Calculated properties

* Si on C's site near the interface of nitrided SiO2 on the polar faces of 4H-SiC, 6.4 Å into the 4H-SiC from interface 1, the Si face, (0001), of 4H-SiC against nitrided SiO2, at a site bonded to 4 Si: r2SCAN (remark: one site in one model; shallow levels aren't counted) q(EF = E_VBM), 4H-SiC 1 e, stable charge q for a Fermi energy at the 4H-SiC conduction-band edge 0.00 e